Simulation summary

MgZnO2 in P-4m2, ε_biax = -2% in the (001) plane by DFT (LDA) (remark: without LO-TO splitting) → top optical phonon 564 cm-1
InAlO3 in Imma by DFT-PBEsol (remark: without LO-TO splitting) → top optical phonon 715 cm-1
PbCaRu2O6 in I-42m by MACE-MPA-0 (machine-learned potential) (remark: without LO-TO splitting) → top optical phonon 582 cm-1
CuAu-ordered InGaSb2, ε_biax = +2% in the (001) plane by RPBE (remark: without LO-TO splitting) → top optical phonon 186 cm-1
YAlO3 in R-3c, under an applied pressure of 2.5 GPa by PET-MAD-S 1.6 (machine-learned potential) (remark: without LO-TO splitting) → top optical phonon 789 cm-1
Hf2SnPtS8 in P2/m by PET-OMAD-S+D3(BJ) (machine-learned potential) (remark: without LO-TO splitting) → top optical phonon 336 cm-1
stannite-type CuZn2GaS4, -1% [001] uniaxial strain by DFT-r2SCAN (remark: without LO-TO splitting) → top optical phonon 354 cm-1
Sc2InGaO6 in P-3m1 by DFT-PBE (remark: without LO-TO splitting) → top optical phonon 626 cm-1
WSe2, 2D slab by PET-MAD-S 1.6 (machine-learned potential) (remark: without LO-TO splitting) → top optical phonon 304 cm-1
WMoS2Se2 in P-6m2, -0.5% biaxial strain in the (0001) plane by PET-OMAD-S+D3(BJ) (machine-learned potential) (remark: without LO-TO splitting) → top optical phonon 456 cm-1
Ru2PtNi in P2/m by MACE-MPA-0 (machine-learned potential) (remark: without LO-TO splitting) → top optical phonon 188 cm-1
Ti3V2Ge3 in P63/mcm by MACE-MPA-0 (machine-learned potential) (remark: without LO-TO splitting) → top optical phonon 280 cm-1
Ba3HfSn2O9 in Cmmm by MACE-MPA-0 (machine-learned potential) (remark: without LO-TO splitting) → top optical phonon 690 cm-1
PbCu2O2 in I41/amd by MACE-MPA-0 (machine-learned potential) (remark: without LO-TO splitting) → top optical phonon 574 cm-1
HfZrO4 in P-4m2, in the HfTiO4 lattice by DFT-PBEsol (remark: without LO-TO splitting) → top optical phonon 715 cm-1
rock-salt TiN in Fm-3m, +2% uniaxial strain along [001], other dimensions held by MEAM (force field) (remark: without LO-TO splitting) → top optical phonon 487 cm-1
Co3Ni2Si10 in Immm by GFN1-xTB (tight binding) (remark: without LO-TO splitting) → top optical phonon 379 cm-1
RhCuAl2 in Fm-3m by DFT-PBE (remark: without LO-TO splitting) → top optical phonon 298 cm-1
Mo2S3Se in P3m1 by MACE-MPA-0+D3(BJ) (machine-learned potential) (remark: without LO-TO splitting) → top optical phonon 479 cm-1
MgHgBr4 in P-4m2 by SevenNet-l3i5+D3(BJ) (machine-learned potential) (remark: without LO-TO splitting) → top optical phonon 317 cm-1
Ga2Al3P4As in R3m by GFN1-xTB (tight binding) (remark: without LO-TO splitting) → top optical phonon 423 cm-1
InAlPAs in P3m1, ε_biax = +1% in the (0001) plane by SevenNet-0+D3(BJ) (machine-learned potential) (remark: without LO-TO splitting) → top optical phonon 398 cm-1
V2MoRu in Fm-3m, at 3 GPa by MACE-MPA-0 (machine-learned potential) (remark: without LO-TO splitting) → top optical phonon 258 cm-1
D03 Fe3Ga in Fm-3m, in the Fe3Si lattice by DFT-r2SCAN (remark: without LO-TO splitting) → top optical phonon 329 cm-1